DFT results

At the HSE06 hybrid DFT level, the N–F complex (NO–FO) in anatase titania (I41/amd) shows a binding energy of the complex for Fermi energy at the conduction band edge (positive = bound) of 0.12 eV and a binding energy of the complex for neutral pair from neutral constituents (positive = bound) of 2.08 eV. At the r2SCAN meta-GGA level, the orthorhombic U-Au-Al compound UAu2Al(001) surface (Pnma) (2 Au termination above UAl) shows a vacuum work function of 3.69 eV. At the r2SCAN+rVV10 with HSE06 band edges level, F on Se's site in Si2Se (Cmcm) (in the growth that favours it most) shows a formation energy for E_F in the middle of the band gap of 1.66 eV. At the r2SCAN meta-GGA level, the (110) surface of V6CoGa (Pm-3) (ending in CoGa over 2 V and, on the other side, ending in 2 V over 2 V and 2 V) shows a mean specific surface energy of 3.00 J m⁻² and an azimuthally averaged mean surface stress (tensile > 0) of 2.7 N/m. At the r2SCAN meta-GGA level, the (100) surface of BaYCuS3 (Cmcm) (ending in BaYCuS3 over BaYCuS3, from the bulk band edges) shows an ionization potential (IP) of 4.13 eV. According to r2SCAN meta-GGA, tetragonal thulium copper arsenide (TmCuAs2) (P4/nmm) has a formation energy of -0.91 eV per atom. At the r2SCAN meta-GGA level, the (010) surface of Sr4Ga(CN2)N3 (P21/c) (ending in half a plane of Sr over Sr, from the bulk band edges) shows an ionization potential (IP) of 2.09 eV. According to HSE06 hybrid DFT, a (10-1) slab of monoclinic silver chromium fluoride (AgCrF4) (P21/c) (F termination above F and AgCr, from the bulk band edges) has an ionization potential (IP) of 7.53 eV. At the r2SCAN+rVV10 level, CuPt3O8 (R-3m) shows an area-normalized exfoliation energy of 26.3 meV/Å², an E_exf of 72 meV atom⁻¹, an exfoliation energy from a more stable stacking of 27.8 meV/Å² and a work function W of the 2D sheet of 7.50 eV. According to r2SCAN meta-GGA, a (10-1) slab of monoclinic strontium tin germanide (Sr2SnGe) (P21/m) (2 Sr termination above SnGe) has an outward relaxation of surface Sr atoms relative to the slab center of -0.07 angstrom. At the r2SCAN with HSE06 band edges level, a Co dopant on a Cu site (CoCu) in orthorhombic sodium copper hydride (Na2CuH3) (Cmce) shows a ZPL position for electron capture by a center of charge +1 of 2.31 eV, a relaxation energy E_rel (electron capture, initial charge +1) of 0.95 eV, an emission peak energy for radiative electron capture in charge state +1 of 1.36 eV and an emission linewidth at 300 K for electron capture by the +1 charge state of 0.69 eV. According to r2SCAN with HSE06 band edges, interstitial O (O_i) in orthorhombic barium magnesium oxide (BaMgO2) (Cmcm) (remark: further charges may be stable) has a number of unpaired electrons (q = 0) of 0.00, a number of unpaired electrons (q = -1) of 1 and a number of unpaired electrons (q = -2) of 0.00.